| crystal | symmetry | case | theory | remark | result |
|---|---|---|---|---|---|
| CrB-type VB | - | (100)-plane biaxial strain: -1.2% | HSE06 | - | density of states within about 0.2 eV of the Fermi level 0.204 states/eV per atom; mean Fermi velocity 4.867 10⁵ m/s; energy relative to the unstrained cell 5.706 meV/atom; mean in-plane stress, positive in tension -8.921 GPa |
| ordered Sn0.5Ge0.5 | C2/m | - | mBEEF | - | density of states within about 0.2 eV of the Fermi level 0.015 states/eV per atom |
| AgCuAl6 | Fm-3m | - | PBEsol | doubtful | density of states within about 0.2 eV of the Fermi level 0.411 states/eV per atom |
| HfTiMoCu | F-43m | - | PBEsol | - | density of states within about 0.2 eV of the Fermi level 0.751 states/eV per atom; mean Fermi velocity 3.773 10⁵ m/s; shear modulus (Hill average) 61.97 GPa; Young's modulus (Hill average) 165.0 GPa; elastic constant C11 225.6 GPa; elastic constant C12 132.1 GPa |